Task: estimate the r²SCAN result for La2InN (Cmcm).
Answer: net magnetic moment 0.00 μB per atom

Q: What does derived from DFT (r2SCAN) give for CaIn₂Cl₄ (#55)?
A: The band gap of the r2SCAN run from which G0W0 starts is 2.58 eV.

Q: What does r2SCAN+U give for Cu3VO6 (Cmc21)?
A: The density is 4.47 g/cm³ and the energy above competing phases is 87 meV/atom.

Q: What does r²SCAN give for joegoldsteinite (MnCr₂S₄)?
A: The formation energy is -1.11 eV per atom.

Q: What does HSE give for juangodoyite Na₂Cu(CO₃)₂ (#14)?
A: The calculated band gap is 3.75 eV.

Q: What does r2SCAN+DMFT at 600 K with a fixed double counting give for MgCrAs (Amm2)?
A: The magnetic ions' share of the states at the poorer edge of the gap by DMFT, taken as 0 if there is no gap or a wide band sets it is 0.00 %.

Task: estimate the r2SCAN+U result for K2Ni3F8 (C2/m) (remark: the magnetic order is undecided).
Answer: net magnetic moment 0.46 μB per atom

Task: estimate the r²SCAN result for L10 MnPd (#123).
Answer: formation energy -0.55 eV per atom

Q: What does r2SCAN+U give for the (001) facet of GdBi₃Fe₄O₁₂ (#6)?
A: The surface energy is 0.91 J/m².

Q: What does HSE06, with r2SCAN's spin-orbit correction give for InTeSe (#14)?
A: The calculated band gap in the cell is 1.33 eV.

Q: What does GGA-PBEsol give for the (102) facet of CaNi₂Ge₂ (#139) (spin polarization neglected)?
A: The work function is 3.69 eV.

Task: estimate the r²SCAN result for ScMn₂BC (#63) (remark: the magnetic order is undecided).
Answer: largest atomic moment 1.55 μB, magnetisation 0.00 T, size of the spin polarisation at Fermi level 0.00 % and lead of parallel spins over the best other order -67 meV per magnetic atom